First-principles data

## PtNi3Se6 (R3)
rVV10 results
cell volume per atom: 19.1 Å³/atom

## ordered Bi₂S₀.₅Se₀.₅Te₂ (Cm)
r²SCAN+D3(BJ) results
length of lattice vector a: 20.36 Å
lattice parameter b: 4.294 Å
unit cell dimension c: 7.433 Å
ρ: 7.503 g/cm³
⟨dNN⟩: 2.972 Å
β angle of the conventional unit cell: 97.06 deg

## ordered In₀.₇₅Al₀.₂₅Sn (Cmmm)
AM05 results
remark: doubtful: the k-mesh, or the interpolation on it, may be too coarse
near-Fermi-level density of states (DOS, window half-width ≈ 0.2 eV): 0.497 states/eV per atom

## Bi₂MgO₄ (C2/m), under an applied pressure of 6 GPa
HSE results
electron effective mass: 0.69 mₑ

## PbSrK₂Ge₂O₇ (P3)
SevenNet-0 (machine-learned potential) results
cell volume per atom: 19.0 Å³/atom

## W₃TiHf₂C₂ (P3m1), under biaxial strain of +2.25% in the (0001) plane
SCAN+rVV10 results
near-Fermi-level density of states (DOS, window half-width ≈ 0.2 eV): 0.913 states/eV per atom

## Co₃Hf (Pm3̄m)
r²SCAN results
largest on-site spin moment: 1.162 μB

## ZnPt₅Fe₂ (I4/mmm), spin polarization neglected
DFT-LDA results
remark: doubtful: it includes the strain energy of another functional's geometry
energy relative to the ferromagnetically initialized state: 375.3 meV per Fe atom

## Co₄FeZr (F4̄3m), under biaxial strain of -3.6% in the (001) plane
HSE results
near-Fermi-level density of states (DOS, window half-width ≈ 0.2 eV): 0.482 states/eV per atom
DOS spin polarization near EF: -21.97 %
largest on-site spin moment: 3.272 μB

## InTiSc₂O₆ (R3), same cell size and shape as Sc₂TiBiO₆
DFT-LDA results
computed VBM–CBM gap: 0.00 eV

## AgRu₅MoW (Amm2), (001) plane strained biaxially by +2.4%, remaining dimensions unchanged
WC results
remark: doubtful: the average over energy may be far from the value at the Fermi level itself, and can even change the other way
near-Fermi-level density of states (DOS, window half-width ≈ 0.2 eV): 0.878 states/eV per atom

## In₄YLaCa₂Si₄ (C2/m)
HSE results
cell volume per atom: 24.9 Å³/atom

## Sb2Si3S9 (P63/m), -2% biaxial strain in the (0001) plane
r²SCAN+D3(BJ) results
electron effective mass: 0.69 mₑ

## Fe5Co3Ni6 (Cm)
r²SCAN results
near-Fermi-level density of states (DOS, window half-width ≈ 0.4 eV): 0.797 states/eV per atom
DOS spin polarization near EF: -65.32 %
largest on-site spin moment: 2.855 μB

## AgTePSe (R3m)
SCAN+rVV10 results
computed VBM–CBM gap: 0.15 eV

## C₆H₄INO₂ (P1̄), under an applied pressure of 1.5 GPa
HSE06+D3 results
cell volume per atom: 11.4 Å³/atom

## CBrN (I4mm)
r²SCAN+D3(BJ) results
remark: doubtful
directionally averaged hole effective mass (harmonic mean): 1.574 mₑ

## Ca4Zr3O10 (I4/mmm)
GGA-PBEsol results
remark: without LO-TO splitting
ω_max(Γ): 793 cm^-1

## cubic CdS (F4̄3m), [110] axis strained uniaxially by +3%
optB88-vdW results
computed minimum direct band gap: 0.793 eV
measured: unstrained CdS (sphalerite, F-43m): band gap 2.42 eV (298 K)

## SnPu (Fm3̄m)
r²SCAN results
remark: not the ground state
near-Fermi-level density of states (DOS, window half-width ≈ 0.2 eV): 3.218 states/eV per atom
Fermi velocity averaged over the Fermi surface: 1.928 10⁵ m/s
DOS spin polarization near EF: 54.13 %
largest on-site spin moment: 5.064 μB

## CuCo₈Hf₃ (R3m)
rMS-RPBEl results
remark: doubtful: it includes the strain energy of another functional's geometry
ΔEf: -0.30 eV/atom

## ZrPdGe (P-6m2)
GGA-PBEsol results
remark: without LO-TO splitting
ω_max(Γ): 246 cm^-1

## C₂₂H₂₄S₂ (P1̄), under an applied pressure of 1 GPa
HSE06+D3 results
length of lattice vector a: 4.394 Å
lattice parameter b: 7.589 Å
unit cell dimension c: 12.67 Å
ρ: 1.403 g/cm³
⟨dNN⟩: 1.165 Å
min. S–1NN distance: 1.719 Å

## YCoC (P42/mmc)
DFT-LDA results
near-Fermi-level density of states (DOS, window half-width ≈ 0.2 eV): 0.781 states/eV per atom
DOS spin polarization near EF: -17.55 %
largest on-site spin moment: 0.173 μB

## Ca3Sc2ZrO9 (P-3m1)
MACE-MPA-0 (machine-learned potential) results
cell volume per atom: 14.0 Å³/atom

## Fe₂SrSe₆ (P3̄1m), under an applied pressure of 1 GPa
r²SCAN results
near-Fermi-level density of states (DOS, window half-width ≈ 0.2 eV): 0.371 states/eV per atom
DOS spin polarization near EF: -28.80 %
largest on-site spin moment: 2.576 μB

## GaAl₂P₂As (I4mm)
rMS-RPBEl results
optical reflectance for 589 nm light: 43.54 %
real part of the complex refractive index at 589 nm: 4.358
extinction coefficient at 589 nm: 1.472
real part of the complex refractive index at 193 nm: 1.111
extinction coefficient at 193 nm: 2.818

## CoTi₃S₆ (R3̄)
r²SCAN results
near-Fermi-level density of states (DOS, window half-width ≈ 0.4 eV): 0.506 states/eV per atom

## NiPt₂Co₃Pd₂ (I4̄m2)
HSE results
DOS spin polarization near EF: -45.28 %
largest on-site spin moment: 2.459 μB

## Al₄Ga₃Ba₂Ge (P4̄m2), (001) plane strained biaxially by +4.5%, remaining dimensions unchanged
vdW-DF-cx results
computed VBM–CBM gap: 0.00 eV

## MnCaTeSO₈ (P3m1)
PBEsol+DMFT results
largest lasting magnetic moment of any d shell in the paramagnetic regime: 4.819 μB
largest instantaneous d-electron local moment: 4.838 μB

## Ga₅CoY (P4/mmm), under biaxial strain of +2.25% in the (001) plane
vdW-DF-cx results
near-Fermi-level density of states (DOS, window half-width ≈ 0.2 eV): 0.296 states/eV per atom